| Crystal | Case | Theory | Remark | Adsorption energy of the reacted state relative to the gas-phase molecule (negative if exothermic) [eV] |
|---|---|---|---|---|
| acetic acid adsorbed on GaN(0001), with H on three in four of the top Ga atoms | coverage 0.95 per nm², reacted: C2H5O2 (with H from the surface, on Ga) | HSE06-D3//r²SCAN+rVV10 | not checked against measurements; the slab has an unscreened polarization field; other products may be lower | -1.90 |
| hexafluorobutadiene adsorbed on bare bixbyite Y2O3(111) | coverage 0.52 per nm², reacted: split into 2 × F (on Y) and C4F4 (on O and Y), 2 C-F bonds opened | RPBE-D3//r²SCAN+rVV10 | not checked against measurements; other products may be lower | -5.64 |
| SiH2Cl2 on clean β-Si3N4(10-10) | coverage 0.76 per nm², reacted: split into SiH2Cl (on N) and Cl (on Si), 1 Si-Cl bond opened | r²SCAN+rVV10 | not checked against measurements; other products may be lower | -4.17 |
| aniline adsorbed on hydroxylated α-Al2O3(0001), with 5.1 terminal OH and 5.1 bridging OH per nm² | coverage 0.73 per nm², reacted: C6H8N (with H from the surface, unbound) | HSE06-D3//r²SCAN+rVV10 | not checked against measurements; other products may be lower | -1.80 |
| ZnEt2 adsorbed on bare Ge(111), with adatoms and rest atoms (2×2) | coverage 0.60 per nm², reacted: split into ZnC2H5 (on Ge) and C2H5 (on Ge), 1 Zn-C bond opened | r²SCAN+rVV10 | this method missed its lab check; other products may be lower | -2.05 |